Simulation summary

Q: What does HSE06 + transition-state theory with r²SCAN prefactors give for missing oxygen atom in the amorphous Ga₂O₃ network (independent structural model 1 with 180 atoms) (remark: a learned potential made the glass; not checked against measurements; the highest saddle's energy is only estimated)?
A: The activation energy of the defect's diffusivity (charge +2, 100 to 400 °C) is 2.03 eV and the log10 of the diffusivity's Arrhenius prefactor in cm²/s (charge +2, 100 to 400 °C) is -0.4.

Q: What does r²SCAN + transition-state theory give for H interstitial in 1:3:2 (In:Ga:Zn) amorphous In-Ga-Zn oxide (independent structural model 7 with 168 atoms) (remark: a learned potential made the glass; the activation energy is too high, to judge by measurements)?
A: The activation energy of the defect's diffusivity (charge +1, 100 to 400 °C) is 1.06 eV and the log10 of the diffusivity's Arrhenius prefactor in cm²/s (charge +1, 100 to 400 °C) is -1.7.

Q: What does HISS + transition-state theory with r²SCAN prefactors give for H_i in a-In-Ga-O (In:Ga = 1:5) (independent structural model 5 with 180 atoms) (remark: a learned potential made the glass; the activation energy is too high, to judge by measurements)?
A: The activation energy of the defect's diffusivity (charge +1, 100 to 400 °C) is 1.44 eV and the log10 of the diffusivity's Arrhenius prefactor in cm²/s (charge +1, 100 to 400 °C) is -0.6.

Q: What does DD-PBE0 + transition-state theory with r²SCAN prefactors give for interstitial H in amorphous In-Ga-Zn oxide (In:Ga:Zn = 1:3:6) (154-atom sample no. 6) (remark: a learned potential made the glass; the activation energy is too high, to judge by measurements)?
A: The activation energy of the defect's diffusivity (charge +1, 100 to 400 °C) is 0.95 eV and the log10 of the diffusivity's Arrhenius prefactor in cm²/s (charge +1, 100 to 400 °C) is -1.4.

Task: estimate the HISS + transition-state theory with r²SCAN prefactors result for interstitial H in amorphous InGaZnO4 (168-atom sample no. 7) (remark: a learned potential made the glass; the activation energy is too high, to judge by measurements).
Answer: activation energy of the defect's diffusivity (charge +1, 100 to 400 °C) 1.07 eV and log10 of the diffusivity's Arrhenius prefactor in cm²/s (charge +1, 100 to 400 °C) -2.3

Q: What does HSE06 + transition-state theory with r²SCAN prefactors give for an O vacancy in amorphous In-Zn oxide (In:Zn = 1:3) (mean over samples) (remark: a learned potential made the glass; not checked against measurements)?
A: The activation energy of the defect's diffusivity (charge +2, 100 to 400 °C) is 1.27 eV.

Task: estimate the DD-PBE0 + transition-state theory with r²SCAN prefactors result for oxygen vacancy in amorphous mixed In–Ga oxide, metal ratio In:Ga = 3:1 (sample-averaged value) (remark: a learned potential made the glass; not checked against measurements).
Answer: activation energy of the defect's diffusivity (charge +2, 100 to 400 °C) 1.43 eV

Task: estimate the DD-PBE0 + transition-state theory with r²SCAN prefactors result for oxygen vacancy in amorphous mixed In–Zn oxide, metal ratio In:Zn = 1:2 (independent structural model 5 with 156 atoms) (remark: a learned potential made the glass; not checked against measurements; the highest saddle's energy is only estimated).
Answer: activation energy of the defect's diffusivity (charge +2, 100 to 400 °C) 1.04 eV and log10 of the diffusivity's Arrhenius prefactor in cm²/s (charge +2, 100 to 400 °C) -1.6

Q: What does HSE06 (relaxed in HSE06) + transition-state theory with r²SCAN prefactors give for V_O defect in amorphous In-Ga-Zn oxide, In/Ga/Zn = 3/2/1 (independent structural model 4 with 174 atoms) (remark: a learned potential made the glass; not checked against measurements; corrected for the glass's own relaxation; a lower path may be missing)?
A: The activation energy of the defect's diffusivity (charge +2, 100 to 400 °C) is 1.60 eV and the log10 of the diffusivity's Arrhenius prefactor in cm²/s (charge +2, 100 to 400 °C) is -1.0.

Task: estimate the DD-PBE0 + transition-state theory with r²SCAN prefactors result for interstitial H in amorphous In-Ga-Zn oxide (In:Ga:Zn = 1:1:4) (156-atom sample no. 4) (remark: a learned potential made the glass; the activation energy is too high, to judge by measurements).
Answer: activation energy of the defect's diffusivity (charge +1, 100 to 400 °C) 1.07 eV and log10 of the diffusivity's Arrhenius prefactor in cm²/s (charge +1, 100 to 400 °C) -1.2

Task: estimate the r²SCAN + transition-state theory result for oxygen vacancy in amorphous mixed Ga–Zn oxide, metal ratio Ga:Zn = 5:1 (independent structural model 8 with 174 atoms) (remark: a learned potential made the glass; not checked against measurements).
Answer: activation energy of the defect's diffusivity (charge +2, 100 to 400 °C) 1.88 eV and log10 of the diffusivity's Arrhenius prefactor in cm²/s (charge +2, 100 to 400 °C) -1.3

Task: estimate the DD-PBE0 + transition-state theory with r²SCAN prefactors result for H_i in a-In-Zn-O (In:Zn = 1:5) (independent structural model 4 with 150 atoms) (remark: a learned potential made the glass; the activation energy is too high, to judge by measurements).
Answer: activation energy of the defect's diffusivity (charge +1, 100 to 400 °C) 0.97 eV and log10 of the diffusivity's Arrhenius prefactor in cm²/s (charge +1, 100 to 400 °C) -3.1

Task: estimate the HSE06 + transition-state theory with r²SCAN prefactors result for interstitial H in amorphous In-Ga-Zn oxide (In:Ga:Zn = 2:2:1) (168-atom sample no. 6) (remark: a learned potential made the glass; the activation energy is too high, to judge by measurements; corrected for the glass's own relaxation).
Answer: activation energy of the defect's diffusivity (charge +1, 100 to 400 °C) 1.28 eV and log10 of the diffusivity's Arrhenius prefactor in cm²/s (charge +1, 100 to 400 °C) -1.3

Q: What does HSE06 + transition-state theory with r²SCAN prefactors give for oxygen vacancy in amorphous mixed In–Ga oxide, metal ratio In:Ga = 2:1 (independent structural model 7 with 180 atoms) (remark: a learned potential made the glass; not checked against measurements; corrected for the glass's own relaxation)?
A: The activation energy of the defect's diffusivity (charge +2, 100 to 400 °C) is 1.36 eV and the log10 of the diffusivity's Arrhenius prefactor in cm²/s (charge +2, 100 to 400 °C) is -0.7.

Task: estimate the HISS + transition-state theory with r²SCAN prefactors result for H interstitial in 4:1:1 (In:Ga:Zn) amorphous In-Ga-Zn oxide (independent structural model 3 with 174 atoms) (remark: a learned potential made the glass; the activation energy is too high, to judge by measurements).
Answer: activation energy of the defect's diffusivity (charge +1, 100 to 400 °C) 1.34 eV and log10 of the diffusivity's Arrhenius prefactor in cm²/s (charge +1, 100 to 400 °C) -1.9

Task: estimate the DD-PBE0 + transition-state theory with r²SCAN prefactors result for an O vacancy in amorphous Ga-Zn oxide (Ga:Zn = 1:2) (156-atom sample no. 4) (remark: a learned potential made the glass; not checked against measurements; the highest saddle's energy is only estimated).
Answer: activation energy of the defect's diffusivity (charge +2, 100 to 400 °C) 1.97 eV and log10 of the diffusivity's Arrhenius prefactor in cm²/s (charge +2, 100 to 400 °C) 0.2

Task: estimate the HISS + transition-state theory with r²SCAN prefactors result for an O vacancy in amorphous In-Ga-Zn oxide (In:Ga:Zn = 5:1:6) (mean over samples) (remark: a learned potential made the glass; not checked against measurements).
Answer: activation energy of the defect's diffusivity (charge +2, 100 to 400 °C) 1.33 eV

Task: estimate the HSE06 (relaxed in HSE06) + transition-state theory with r²SCAN prefactors result for V_O defect in amorphous In-Ga-Zn oxide, In/Ga/Zn = 2/1/2 (independent structural model 4 with 161 atoms) (remark: a learned potential made the glass; not checked against measurements; corrected for the glass's own relaxation).
Answer: activation energy of the defect's diffusivity (charge +2, 100 to 400 °C) 1.46 eV and log10 of the diffusivity's Arrhenius prefactor in cm²/s (charge +2, 100 to 400 °C) -1.3

Q: What does DD-PBE0 + transition-state theory with r²SCAN prefactors give for oxygen vacancy in amorphous mixed In–Ga oxide, metal ratio In:Ga = 1:1 (independent structural model 5 with 180 atoms) (remark: a learned potential made the glass; not checked against measurements)?
A: The activation energy of the defect's diffusivity (charge +2, 100 to 400 °C) is 0.93 eV and the log10 of the diffusivity's Arrhenius prefactor in cm²/s (charge +2, 100 to 400 °C) is -2.2.

Task: estimate the DD-PBE0 + transition-state theory with r²SCAN prefactors result for oxygen vacancy in amorphous mixed In–Ga oxide, metal ratio In:Ga = 1:2 (independent structural model 8 with 180 atoms) (remark: a learned potential made the glass; not checked against measurements; corrected for the glass's own relaxation; a lower path may be missing).
Answer: activation energy of the defect's diffusivity (charge +2, 100 to 400 °C) 2.08 eV and log10 of the diffusivity's Arrhenius prefactor in cm²/s (charge +2, 100 to 400 °C) -0.3

Task: estimate the r²SCAN + transition-state theory result for oxygen vacancy in amorphous mixed Ga–Zn oxide, metal ratio Ga:Zn = 1:1 (independent structural model 4 with 162 atoms) (remark: a learned potential made the glass; not checked against measurements; corrected for the glass's own relaxation).
Answer: activation energy of the defect's diffusivity (charge +2, 100 to 400 °C) 1.70 eV and log10 of the diffusivity's Arrhenius prefactor in cm²/s (charge +2, 100 to 400 °C) -1.8

Task: estimate the DD-PBE0 + transition-state theory with r²SCAN prefactors result for V_O defect in amorphous In-Ga-Zn oxide, In/Ga/Zn = 4/2/3 (sample-averaged value) (remark: a learned potential made the glass; not checked against measurements).
Answer: activation energy of the defect's diffusivity (charge +2, 100 to 400 °C) 1.42 eV

Q: What does HISS + transition-state theory with r²SCAN prefactors give for an O vacancy in amorphous In-Ga-Zn oxide (In:Ga:Zn = 2:1:3) (162-atom sample no. 7) (remark: a learned potential made the glass; not checked against measurements)?
A: The activation energy of the defect's diffusivity (charge +2, 100 to 400 °C) is 1.84 eV and the log10 of the diffusivity's Arrhenius prefactor in cm²/s (charge +2, 100 to 400 °C) is -0.2.

Q: What does HSE06 + transition-state theory with r²SCAN prefactors give for H interstitial in 3:1:2 (In:Ga:Zn) amorphous In-Ga-Zn oxide (independent structural model 2 with 168 atoms) (remark: a learned potential made the glass; the activation energy is too high, to judge by measurements; the highest saddle's energy is only estimated)?
A: The activation energy of the defect's diffusivity (charge +1, 100 to 400 °C) is 1.55 eV and the log10 of the diffusivity's Arrhenius prefactor in cm²/s (charge +1, 100 to 400 °C) is -1.1.

Task: estimate the HSE06 (relaxed in HSE06) + transition-state theory with r²SCAN prefactors result for H_i in a-In-Zn-O (In:Zn = 2:1) (independent structural model 1 with 168 atoms) (remark: a learned potential made the glass; the activation energy is too high, to judge by measurements; the highest saddle's energy is only estimated).
Answer: activation energy of the defect's diffusivity (charge +1, 100 to 400 °C) 1.23 eV and log10 of the diffusivity's Arrhenius prefactor in cm²/s (charge +1, 100 to 400 °C) -0.7

Q: What does HSE06 + transition-state theory with r²SCAN prefactors give for H_i in amorphous In₂O₃ (independent structural model 7 with 180 atoms) (remark: a learned potential made the glass; the activation energy is too high, to judge by measurements)?
A: The activation energy of the defect's diffusivity (charge +1, 100 to 400 °C) is 1.23 eV and the log10 of the diffusivity's Arrhenius prefactor in cm²/s (charge +1, 100 to 400 °C) is -1.5.

Task: estimate the r²SCAN + transition-state theory result for V_O defect in amorphous In-Ga-Zn oxide, In/Ga/Zn = 1/1/2 (independent structural model 2 with 162 atoms) (remark: a learned potential made the glass; not checked against measurements).
Answer: activation energy of the defect's diffusivity (charge +2, 100 to 400 °C) 1.33 eV and log10 of the diffusivity's Arrhenius prefactor in cm²/s (charge +2, 100 to 400 °C) -1.1

Task: estimate the DD-PBE0 + transition-state theory with r²SCAN prefactors result for an O vacancy in amorphous In-Ga-Zn oxide (In:Ga:Zn = 3:1:1) (168-atom sample no. 1) (remark: a learned potential made the glass; not checked against measurements).
Answer: activation energy of the defect's diffusivity (charge +2, 100 to 400 °C) 1.52 eV and log10 of the diffusivity's Arrhenius prefactor in cm²/s (charge +2, 100 to 400 °C) 0.0

Task: estimate the DD-PBE0 + transition-state theory with r²SCAN prefactors result for H interstitial in 1:2:1 (In:Ga:Zn) amorphous In-Ga-Zn oxide (independent structural model 7 with 171 atoms) (remark: a learned potential made the glass; the activation energy is too high, to judge by measurements).
Answer: activation energy of the defect's diffusivity (charge +1, 100 to 400 °C) 1.11 eV and log10 of the diffusivity's Arrhenius prefactor in cm²/s (charge +1, 100 to 400 °C) -1.7

Q: What does HISS + transition-state theory with r²SCAN prefactors give for oxygen vacancy in amorphous mixed In–Zn oxide, metal ratio In:Zn = 1:1 (sample-averaged value) (remark: a learned potential made the glass; not checked against measurements)?
A: The activation energy of the defect's diffusivity (charge +2, 100 to 400 °C) is 1.36 eV.

Task: estimate the r²SCAN + transition-state theory result for interstitial H in amorphous In-Ga-Zn oxide (In:Ga:Zn = 2:3:1) (174-atom sample no. 4) (remark: a learned potential made the glass; the activation energy is too high, to judge by measurements).
Answer: activation energy of the defect's diffusivity (charge +1, 100 to 400 °C) 1.28 eV and log10 of the diffusivity's Arrhenius prefactor in cm²/s (charge +1, 100 to 400 °C) -2.1

Q: What does DD-PBE0 + transition-state theory with r²SCAN prefactors give for V_O defect in amorphous In-Ga-Zn oxide, In/Ga/Zn = 2/1/1 (independent structural model 1 with 171 atoms) (remark: a learned potential made the glass; not checked against measurements; corrected for the glass's own relaxation)?
A: The activation energy of the defect's diffusivity (charge +2, 100 to 400 °C) is 1.49 eV and the log10 of the diffusivity's Arrhenius prefactor in cm²/s (charge +2, 100 to 400 °C) is -0.4.